Computed values

Formula	Space group	Case	expt.	Functional	Remark	Result
GdAu4B	P6/mmm	-	-	PBE+U	-	largest spin moment on one atom 7.010 μB
C	-	freestanding sheet, ΔL/L<sub>0</sub> = +1% along the in-plane direction orthogonal to a shortest lattice vector, other dimensions clamped	-	MACE-MPA-0 (machine-learned potential)	without LO-TO splitting	highest zone-center phonon 1211 cm⁻¹
Ir<sub>2</sub>Ni<sub>6</sub>TaSi<sub>3</sub>	Pm, monoclinic	-	-	PET-OMat-S (machine-learned potential)	-	shear modulus (Hill average) 56.28 GPa; Young's modulus (Hill average) 155.1 GPa; Poisson's ratio (Hill average) 0.378; longitudinal speed of sound in a polycrystal 5.054 km/s; transverse speed of sound in a polycrystal 2.239 km/s; elastic Debye temperature 325.5 K
InAlN2	P3m1	+2% biaxial strain in the (11-20) plane	Al0.5In0.5N (alloy, wurtzite, P63mc): optical gap 2.56 eV (film, sputtered on sapphire, degenerate n-type 10^20-10^21 cm-3, Burstein-Moss shifted)	PBEsol	-	calculated smallest direct gap 0.663 eV
Sc<sub>4</sub>Ir<sub>2</sub>InAl	Pmmm, orthorhombic	-	-	PET-OMat-S (machine-learned potential)	-	lowest optical phonon at the zone centre (negative if imaginary) 51.25 cm⁻¹
LaYTa2O8	P2	+0.8% biaxial strain in the (001) plane	-	PBE	-	lattice constant a 5.283 Å; lattice constant b 5.716 Å; lattice constant c 5.396 Å; density 7.361 g/cm³; mean distance to the nearest neighbour 2.008 Å; shortest distance from Ta to its first shell of neighbours 1.888 Å
LuTlAsCl	-	sheet	-	r²SCAN+D4	-	mean in-plane Young's modulus of the sheet 55.54 N/m
antiperovskite Co<sub>3</sub>GaN	-	constrained to the Cr<sub>3</sub>GaN lattice	-	PBEsol	-	magnetic moment 0.54 μB per atom
Sn<sub>2</sub>Ge<sub>2</sub>P<sub>2</sub>IBr	-	freestanding sheet, isotropic in-plane strain of -1.5%	-	PBEsol	-	calculated smallest direct gap 0.951 eV
Pt<sub>3</sub>Zn<sub>3</sub>Ge<sub>2</sub>	Pm, monoclinic	(001)-plane biaxial strain: -2.4%	-	PBEsol	-	lattice constant a 5.314 Å; lattice constant b 3.874 Å; lattice constant c 6.010 Å; density 12.44 g/cm³; mean distance to the nearest neighbour 2.523 Å; shortest distance from Ge to its first shell of neighbours 2.492 Å
Sn<sub>2</sub>GeO<sub>3</sub>	P-6m2, hexagonal	-	-	PBE	doubtful: it includes the strain energy of another functional's geometry	formation energy -0.68 eV per atom
HgClI	P-4m2, tetragonal	-	-	PBE+D3(BJ)	doubtful	hole mass (harmonic mean over directions) 0.551 m_e